First-principles data

At the DFT (r2SCAN) level, neutral antisite niobium on the molybdenum sublattice in Al4MoNbPt2 (space group Pmm2, No. 25) (32-atom cell, from the pure elements) (remark: doubtful: a reported test of magnetic order or of stability may not show what is said of it) shows an E_form of -0.7 eV.

At the SevenNet-0 (machine-learned potential) level, the (010) Hg2S3SeZn2 surface (space group Cm, No. 8) (4.0 Å film) shows a surface energy of 0.1 J/m².

At the hybrid DFT (HSE06) level, the (100) surface of Ni2Ge3O8 (space group C2/m) (9.4 Å film) shows a highest spin moment of any atom of 1.741 Bohr magnetons.

At the sX-LDA level, Br4GeSr (space group C2, No. 5) shows a calculated max. energy gap near E_F of 3.507 eV and a calculated energy of the lowest unoccupied state relative to the highest occupied state of 3.507 eV.

At the HSEsol level, La3PAs2 (space group Immm) shows a calculated electronic band gap of 0.0 eV.

At the DD-r2SCANH level, I substituting for Te in Ag2ZnSiTe4 (space group I-4) (1 in 20) shows a calculated energy of the lowest unoccupied state relative to the highest occupied state of 0.958 eV, a total spin magnetic moment of the cell of 1 Bohr magnetons and a highest spin moment of any atom of 0.211 Bohr magnetons.

According to TM, the (001) PoY surface (space group Fm-3m, No. 225) (6.2 Å film) has a work function φ of 3.4 eV.

According to hybrid DFT (HSE06), yttrium substituting for lutetium in CsLuTe2 (space group P63/mmc, No. 194) (1 in 8) has a calculated max. energy gap near E_F of 2.050 eV and a calculated energy of the lowest unoccupied state relative to the highest occupied state of 2.050 eV.

At the DFT-PBEsol level, the (100) Al2NbTa2 surface (space group P4/mbm, No. 127) (13.9 Å film) shows a surface energy of 2.8 J/m².

At the HISS+SOC level, the (100) CuHfNi2 surface (space group I4/mmm, No. 139) (5.6 Å film) shows a D(E) averaged from about 0.2 eV below to about 0.2 eV above E_F of 0.616 states/eV per atom.

At the MVS level, Fe5Si3 (space group P63/mcm) shows a D(E) averaged from about 0.4 eV below to about 0.4 eV above E_F of 0.751 states/eV per atom, a DOS spin polarization near E_F of -64.07 % and a highest spin moment of any atom of 2.520 Bohr magnetons. Experiment gives Fe5Si3 (P63/mcm) an ordered moment of 1.55 μB (Mn5Si3 type, for Fe, other of two inequivalent Fe sites).

According to DFT (r2SCAN), neutral antisite indium on the arsenic sublattice (site 1 of 2) in As3In4N (space group Amm2, No. 38) (32-atom cell) has a D(E) averaged from about 0.4 eV below to about 0.4 eV above E_F of 0.169 states/eV per atom.

According to DFT (r2SCAN), edgarite (FeNb3S6) (remark: doubtful: the cells may be in different spin or electronic states, so their differences needn't come from the stated change) has a D(E) averaged from about 0.4 eV below to about 0.4 eV above E_F of 0.424 states/eV per atom, a DOS spin polarization near E_F of -45.46 % and a highest spin moment of any atom of 3.434 Bohr magnetons. Experiment gives it an ordered moment of 3.8 μB (for Fe, 4.2 K).

According to r2SCAN+rVV10, the (001) surface of NbMoSi (space group Pnma) (8.0 Å film) has a calculated electronic band gap of 0.0 eV.

According to DFT (r2SCAN), the (010) Al3Y3Zn2 surface (space group Cmcm, No. 63) (10.5 Å film) has a work function φ of 3.3 eV.

At the r2SCAN+SOC level, the (110) AgAuSb surface (space group F-43m, No. 216) (4.5 Å film) shows a surface energy of 0.7 J/m².

According to DFT (r2SCAN), Se substituting for P (site 5 of 8) in GaAlP2 (space group P3m1) (1 in 24) has a unit-cell parameter a of 3.870 Å, a lattice parameter c of 25.38 Å, an average of the 4 shortest interatomic distances from the doping site of 2.533 Å and a per-atom volume change ΔV/V_0 of 0.779 %.

At the WC level, gold substituting for silicon in β-silicon nitride (1 in 18) shows a total spin magnetic moment of the cell of 1 Bohr magnetons and a highest spin moment of any atom of 0.196 Bohr magnetons.

According to vdW-DF-cx, the (001) surface of AuCuIn (space group I4/mmm) (13.6 Å film) has a D(E) averaged from about 0.2 eV below to about 0.2 eV above E_F of 0.347 states/eV per atom.

According to rVV10, SSe3Si2 (space group C2/m, No. 12) has a ΔE_f of -0.4 eV atom⁻¹.

At the DFT (LDA) level, the (100) NbO8Ti2V surface (space group Imm2, No. 44) (9.8 Å film) (remark: doubtful: it includes the strain energy of another functional's geometry) shows a surface energy of 1.1 J/m².

According to HISS, Sn3ZnO4 (space group Amm2) (remark: doubtful) has a m_e* of 0.48 m0.

At the DFT-PBEsol level, a neutral oxygen monovacancy (next to 1 Al and 1 Mo) in Al2MoO9Sr3 (space group P-3m1, No. 164) (45-atom cell) shows a calculated max. energy gap near E_F of 1.500 eV and a calculated energy of the lowest unoccupied state relative to the highest occupied state of 0.000 eV.

At the DFT-PBEsol level, Br3K2Tl (space group Immm, No. 71) shows a lowest optical phonon frequency at Γ (imaginary shown as negative) of 37.30 cm-1, a direction-averaged optical dielectric constant of 3.367 and an orientationally averaged refractive index in the long-wavelength limit of 1.835.

According to vdW-DF2, a neutral zirconium monovacancy in Ba2O6PdZr (space group Fm-3m, No. 225) (40-atom cell) has a total spin magnetic moment of the cell of 4 Bohr magnetons and a highest spin moment of any atom of 0.444 Bohr magnetons.

According to hybrid DFT (HSE06), sulfur substituting for nitrogen (site 3 of 3) in CaN4SrTi2 (space group P4mm, No. 99) (1 in 16) has a calculated max. energy gap near E_F of 1.822 eV and a calculated energy of the lowest unoccupied state relative to the highest occupied state of 0.000 eV.

According to hybrid DFT (HSE06), CsNbTe4Tl2 (space group I-42m, No. 121) has a ΔE_f of -0.6 eV atom⁻¹.

At the DFT (r2SCAN) level, the (110) surface of SrCaSn (space group F-43m) (10.9 Å film) shows a calculated direct band gap of 0.845 eV.

At the SCAN+rVV10 level, Ag3Sc3Se4Te2 (space group C2/m, No. 12) shows an average volume per atom of 23 Å³ per atom.

According to OFR2, Cu3IrNbRu3 (space group P3m1, No. 156) (remark: doubtful: it includes the strain energy of another functional's geometry) has an energy relative to the composition-weighted average of Cu3Ru3Ir2 and Cu3Ru3Nb2 in their P-3m1 forms of 18.06 meV per atom.

At the DFT (r2SCAN) level, a (100) film of Mn2Pt5Zn (about 8 Å thick ({110} on the underlying cubic axes)) shows a D(E) averaged from about 0.2 eV below to about 0.2 eV above E_F of 0.582 states/eV per atom, a DOS spin polarization near E_F of -10.57 % and a highest spin moment of any atom of 4.337 Bohr magnetons.

According to hybrid DFT (HSE06), a neutral aluminum monovacancy in AlGa4La5 (space group P4/mmm, No. 123) (40-atom cell, from the pure elements) (remark: doubtful: it includes the strain energy of another functional's geometry) has an E_form of 1.2 eV.